First-principles data

PBEsol+DMFT run on hexagonal VPtGa in P6₃/mmc, no. 194 (remark: not the ground state) finished: largest persistent d-electron local moment in the paramagnet = 1.261 μ_B, largest equal-time local magnetic moment of any d shell = 2.248 μ_B, quasiparticle mass renormalization = 2.168
PBEsol+DMFT run on tetragonal ordered Sc₂Hf₀.₅Ti₀.₅In₃ in I4/mmm, no. 139 finished: largest persistent d-electron local moment in the paramagnet = 0.485 μ_B, largest equal-time local magnetic moment of any d shell = 1.680 μ_B, quasiparticle mass renormalization = 1.078
PBEsol+DMFT run on Ni2Ga2Sn in P-3m1, -1.5% biaxial strain in the (0001) plane finished: largest persistent d-electron local moment in the paramagnet = 0.024 μ_B, largest equal-time local magnetic moment of any d shell = 0.947 μ_B, quasiparticle mass renormalization = 1.115
PBEsol+DMFT run on orthorhombic nickel oxide (NiO) in Cmcm, no. 63 finished: largest persistent d-electron local moment in the paramagnet = 1.875 μ_B, largest equal-time local magnetic moment of any d shell = 1.907 μ_B
PBEsol+DMFT run on hexagonal InFeO₃, at 6 GPa (remark: not the ground state) finished: largest persistent d-electron local moment in the paramagnet = 4.662 μ_B, largest equal-time local magnetic moment of any d shell = 4.692 μ_B
PBEsol+DMFT run on orthorhombic dicalcium cuprate (Ca₂CuO₃) in Immm, no. 71, +1% uniaxial strain along [001] finished: largest persistent d-electron local moment in the paramagnet = 0.755 μ_B, largest equal-time local magnetic moment of any d shell = 0.907 μ_B
PBEsol+DMFT run on rhombohedral MoHf₂S₆ in R3̄, no. 148 finished: largest persistent d-electron local moment in the paramagnet = 1.560 μ_B, largest equal-time local magnetic moment of any d shell = 2.243 μ_B
PBEsol+DMFT run on Ca2Fe2OS2F2 in I4/mmm finished: largest persistent d-electron local moment in the paramagnet = 3.776 μ_B, largest equal-time local magnetic moment of any d shell = 3.808 μ_B
PBEsol+DMFT run on monoclinic Zr₆Ni₂ON in C2/m, no. 12 finished: largest persistent d-electron local moment in the paramagnet = 0.049 μ_B, largest equal-time local magnetic moment of any d shell = 1.060 μ_B, quasiparticle mass renormalization = 1.060
PBEsol+DMFT run on CrCu3Se4 in P-43m (remark: doubtful: differences from other cells or methods may come from unequal k-meshes, smearings or other settings) finished: largest persistent d-electron local moment in the paramagnet = 1.472 μ_B, largest equal-time local magnetic moment of any d shell = 2.333 μ_B, quasiparticle mass renormalization = 2.800
PBEsol+DMFT run on tetragonal Ru₂PdSi₂ in P4/mbm, no. 127 finished: largest persistent d-electron local moment in the paramagnet = 0.057 μ_B, largest equal-time local magnetic moment of any d shell = 1.419 μ_B, quasiparticle mass renormalization = 1.125
PBEsol+DMFT run on tetragonal Pb₂Fe₂OS₂F₂ in I4/mmm, no. 139 finished: largest persistent d-electron local moment in the paramagnet = 3.775 μ_B, largest equal-time local magnetic moment of any d shell = 3.809 μ_B
PBEsol+DMFT run on tetragonal Ba₂SrRuO₆ in I4/m, no. 87, -1% biaxial strain in the (001) plane (remark: not the ground state) finished: largest persistent d-electron local moment in the paramagnet = 1.433 μ_B, largest equal-time local magnetic moment of any d shell = 2.091 μ_B, quasiparticle mass renormalization = 2.273
PBEsol+DMFT run on monoclinic Ni₅Ge in P2/m, no. 10 finished: largest persistent d-electron local moment in the paramagnet = 0.181 μ_B, largest equal-time local magnetic moment of any d shell = 1.022 μ_B, quasiparticle mass renormalization = 1.760
PBEsol+DMFT run on trigonal Pt₇Ni₂ in P3̄1m, no. 162, +1.6% biaxial strain in the (11-20) plane finished: largest persistent d-electron local moment in the paramagnet = 0.589 μ_B, largest equal-time local magnetic moment of any d shell = 1.067 μ_B, quasiparticle mass renormalization = 1.570
PBEsol+DMFT run on FeCuC5N6O in I4mm finished: largest persistent d-electron local moment in the paramagnet = 0.776 μ_B, largest equal-time local magnetic moment of any d shell = 1.518 μ_B